UFe4Al8 (I4/mmm) / HSE06 hybrid DFT (remark: doubtful: it includes the strain energy of another functional's geometry) / enthalpy of formation: -0.3 eV/atom
Sc3SnP2 (P63/mmc) / DFT-LDA / enthalpy of formation: -1.3 eV/atom
ordered Sn0.5Ge0.5O2 (P21/c) / MACE-MPA-0 (machine-learned potential) / enthalpy of formation: -1.8 eV/atom
Zr7W6O30 (P3) / BLYP / enthalpy of formation: -3.0 eV/atom
Co3AgCu2 (P3m1) / r2SCAN meta-GGA / enthalpy of formation: 0.2 eV/atom
NaVF3 (Imma) / GGA-PBEsol / enthalpy of formation: -2.5 eV/atom
InMn2Rh3 (P4/mmm) / vdW-DF2 (remark: doubtful: it includes the strain energy of another functional's geometry) / enthalpy of formation: -0.2 eV/atom
Ti4Ag3 (I4/mmm) / GAM / enthalpy of formation: 0.0 eV/atom
Hf2Nb2Ge3 (R-3m) / MACE-MPA-0 (machine-learned potential) / enthalpy of formation: -0.3 eV/atom
Zr3SnN (Cmcm) / HSE06 hybrid DFT / enthalpy of formation: -1.1 eV/atom
GeSiC (I-4m2) / LAK (remark: doubtful: it includes the strain energy of another functional's geometry) / enthalpy of formation: 0.4 eV/atom
TiRu2Ni (I-4m2) / SevenNet-0 (machine-learned potential) / enthalpy of formation: -0.3 eV/atom
WTiIr2O8 (Cmm2) / GGA-PBEsol / enthalpy of formation: -1.8 eV/atom
Sb2AlP2As (I4/mmm) / HSE06 hybrid DFT (remark: doubtful: it includes the strain energy of another functional's geometry) / enthalpy of formation: 0.0 eV/atom
NiPd7Al8 (Cm) / r2SCAN meta-GGA / enthalpy of formation: -0.7 eV/atom
YPd5Al4 (P4/mmm) / GGA-PBEsol / enthalpy of formation: -0.9 eV/atom
Zr2NbSe2Te4 (P3m1) / DFT-LDA (remark: doubtful: it includes the strain energy of another functional's geometry) / enthalpy of formation: -0.9 eV/atom
WCo2Pt (P4/mmm) / RPA@PBEsol (remark: doubtful: it includes the strain energy of another functional's geometry) / enthalpy of formation: 0.0 eV/atom
CsYS2 (P63/mmc) / GGA-PBEsol / enthalpy of formation: -1.9 eV/atom
Lu2C2N4O (C2/c) / GGA-PBEsol / enthalpy of formation: -1.3 eV/atom
MnZn3Te2Se2 (Cmm2) / SevenNet-l3i5 (machine-learned potential) (remark: not the ground state) / enthalpy of formation: -0.5 eV/atom
ZrTiFe2Ir2Al2 (P-4m2) / RPA@r2SCAN / enthalpy of formation: -0.7 eV/atom
PdAuIn (I4mm) / r2SCAN+rVV10 (remark: doubtful: it includes the strain energy of another functional's geometry) / enthalpy of formation: -0.4 eV/atom
TiCo2Si6 (P-3m1) / r2SCAN meta-GGA / enthalpy of formation: -0.4 eV/atom
Cs2HAuBr6 (I4/mmm) / HSE06 hybrid DFT / enthalpy of formation: -1.0 eV/atom
V2W3O12 (Pbcn) / r2SCAN meta-GGA / enthalpy of formation: -2.4 eV/atom
hafnium(IV) sulfide (HfS2) (Fd-3m) / r2SCAN+D3(BJ) / enthalpy of formation: -1.9 eV/atom
TaPd2Cu (P4/mmm) / r2SCAN meta-GGA / enthalpy of formation: -0.3 eV/atom
IrAgNi2Al4 (I4mm) / PET-OMat-S (machine-learned potential) / enthalpy of formation: -0.5 eV/atom
Ba6CaAu (I4/mmm) / GGA-PBEsol / enthalpy of formation: -0.1 eV/atom
TaCuAgAl (F-43m) / SCAN (remark: doubtful: it includes the strain energy of another functional's geometry) / enthalpy of formation: 0.2 eV/atom
Sc4AsTe4 (C2/m) / TPSS (remark: doubtful: it includes the strain energy of another functional's geometry) / enthalpy of formation: -1.3 eV/atom